First-principles data

- the aqueous oxidation of the Si-H bond of SiH(OH)2-H by peracetic acid, 3 further explicit waters, etchant at 1 mol/L, multistep oxidation: LC-ωPBE-D3(BJ)/SMD//B3LYP-D4 (remark: this method missed its lab check) Gibbs energy barrier at 25 °C (largest rise from the reactants or any minimum reached first) 113.9 kJ/mol, log10 of the Eyring rate per bond in s⁻¹ (25 °C, 1 mol/L of etchant) -7.2
- reaction CH3C(CH2)CH2* → tmm* + H* on Al-terminated NiAl(100), tmm: trimethylenemethane: rev-vdW-DF2 C-H distance in the transition state (breaking bond) 1.63 Å, magnitude of the transition state's imaginary frequency (rigid slab) 878 cm-1, net Bader charge on the adsorbate in the transition state -1.63 e, zero-point correction to the forward barrier -0.15 eV